formula  symmetry  case  method  thermopower at 600 K for 10¹⁹ cm⁻³ hole doping within the constant scattering time approximation [uV/K]  m*_cond (10¹⁹ holes/cm³, 600 K) [m0]  complexity factor at 600 K under 10¹⁹ cm⁻³ hole doping  (S²σ)_max for hole doping (CRTA, τ = 10 fs, T = 600 K) [μW/(cm K²)]  peak thermoelectric power factor (PF) for holes along the most favourable axis at 600 K with a constant relaxation time of 10 fs [μW/(cm K²)]  p-type PF_best/PF_worst at 600 K and the optimal doping for the best axis
S1 Si1 Te1  P2₁/c, no. 14  temperature: 600, bands: hse06, doping: 19  Boltzmann transport at a constant relaxation time (r2SCAN's bands fitted to HSE06's, with spin-orbit coupling)  564  3.83  1.1  19.2  24.7  1.6
Bi1 Cu1 Te2  P3m1, no. 156  temperature: 600, bands: hse06, doping: 19  Boltzmann transport at a constant relaxation time (r2SCAN's bands fitted to HSE06's, with spin-orbit coupling)  78  0.18  6.7  32.3  41.3  2.9
Ga2 Si1 Te1  I4̄2d, no. 122  temperature: 600, bands: hse06, doping: 19  Boltzmann transport at a constant relaxation time (r2SCAN's bands fitted to HSE06's, with spin-orbit coupling)  334  0.42  2.0  22.3  23.1  1.1
Zn2PN3  Cmc21  temperature: 600, bands: hse06, doping: 19  Boltzmann transport at a constant relaxation time (r2SCAN's bands fitted to HSE06's, with spin-orbit coupling)  505  1.00  4.0  61.7  91.9  2.3
BaZnS2  Pnma  temperature: 600, bands: hse06, doping: 19  Boltzmann transport at a constant relaxation time (r2SCAN's bands fitted to HSE06's, with spin-orbit coupling)  415  0.79  2.0  20.5  51.7  18.9
Ge1 In1 Se3  P3̄1m, no. 162  temperature: 600, bands: hse06, doping: 19  Boltzmann transport at a constant relaxation time (r2SCAN's bands fitted to HSE06's, with spin-orbit coupling)  476  0.90  3.4  32.9  45.9  1.8
In1 Sb1 Se1  Pnma, no. 62  temperature: 600, bands: hse06, doping: 19  Boltzmann transport at a constant relaxation time (r2SCAN's bands fitted to HSE06's, with spin-orbit coupling)  402  0.71  2.0  20.2  25.5  1.8
Cu2 Hg1 S4 Si1  Pmn2₁, no. 31  temperature: 600, bands: hse06, doping: 19  Boltzmann transport at a constant relaxation time (r2SCAN's bands fitted to HSE06's, with spin-orbit coupling)  476  1.29  2.0  30.4  45.2  3.0
Cu3 Se2 Ta1 Te2  Cmm2, no. 35  temperature: 600, bands: hse06, doping: 19  Boltzmann transport at a constant relaxation time (r2SCAN's bands fitted to HSE06's, with spin-orbit coupling)  296  0.54  0.9  12.2  34.0  3.4
In2 S1 Te2  Imm2, no. 44  temperature: 600, bands: hse06, doping: 19  Boltzmann transport at a constant relaxation time (r2SCAN's bands fitted to HSE06's, with spin-orbit coupling)  351  0.64  1.3  25.6  28.1  1.2
Bi1 Sb3 Te6  R3m, no. 160  temperature: 600, bands: hse06, doping: 19  Boltzmann transport at a constant relaxation time (r2SCAN's bands fitted to HSE06's, with spin-orbit coupling)  172  0.11  11.6  38.4  44.6  1.7
2H-SnS2  P-3m1  temperature: 600, bands: hse06, doping: 19  Boltzmann transport at a constant relaxation time (r2SCAN's bands fitted to HSE06's, with spin-orbit coupling)  492  1.01  3.4  42.8  57.0  2.2
Ca6 F1 N1 Sn2  Fm3̄m, no. 225  temperature: 600, bands: hse06, doping: 19  Boltzmann transport at a constant relaxation time (r2SCAN's bands fitted to HSE06's, without spin-orbit coupling)  320  0.16  7.4  34.0  34.0  1.0